Formula, Case, Theory, Remark, Tail-group tilt (from surface normal) [degrees]
bare wurtzite ZnO(10-10), "ordered monolayer of the thiol C6H5F9S (R-SH → RS* + H*, R = 1H,1H,2H,2H-perfluorohexyl, H* on a surface anion), 2.98 molecules per nm², 1 per cell", rev-vdW-DF2, this kind of calculation missed its lab check; such tilts were far too large, 49
unmodified titanium (0001), "ordered monolayer of the amine C18H39N (R-NH2 → RNH2*, R = octadecyl), grafting density 4.49 molecules/nm², 1 per simulation cell", rev-vdW-DF2, "this kind of calculation missed its lab check; r2SCAN+rVV10's magnetism here may be an artefact; such tilts were far too large; without spin, though the layer may be magnetic", 40